DFT results

We ran PBEsol on a lithium hafnate(100) slab (C2/m) (slab thickness = 4.7 Å) and found that its ionization potential is 5.84 eV.